First-principles data

Q: What does PBEsol give for SnGe5 (space group P21)?
A: The volume per atom is 22 Å^3/atom.